DFT results

Within ωB97M-V/SMD//B3LYP-D4 with no outer waters, [Hg(C3H4N2)(H2O)5]²⁺ in aqueous solution (distorted octahedral, singlet, ligand bound by 1 ring N, protonated at ring N; ligand, in any protonation state: imidazole) is found to have a Hg–N(ring) WBI of 0.36, a smallest Wiberg bond order among the Hg–OH2 bonds of 0.06 and a greatest Hg–Ow Wiberg index among the water ligands of 0.19.